Simulation summary

* O vacancy with 2 Y occupying the place of 2 neighboring Hf in the interfacial region of amorphous HfO<sub>2</sub> on amorphous In<sub>2</sub>O<sub>3</sub>, 0.0 Å from interface 1 on the amorphous HfO<sub>2</sub> side: HSE06 (remark: one site in one model; a lower structure may be missing; a hybrid's energy for a metal is a doubtful reference; not checked against measurements) passivation reaction energy (negative if exothermic) exchanging atoms with hcp Y and hcp Hf (Fermi level at mid-gap of amorphous In2O3) 3.75 eV
* O vacancy with 2 Y occupying the place of 2 neighboring Hf in the interfacial region of amorphous HfO<sub>2</sub> on amorphous InGaZnO<sub>4</sub>, 0.0 Å from interface 1 on the amorphous HfO<sub>2</sub> side: HSE06 (remark: one site in one model; includes a wider rearrangement of the stack; a lower structure may be missing; a nearby site is lower; a lower state of another sort isn't counted; a hybrid's energy for a metal is a doubtful reference; not checked against measurements) passivation reaction energy (negative if exothermic) exchanging atoms with hcp Y and hcp Hf (Fermi level at mid-gap of amorphous InGaZnO4) 4.22 eV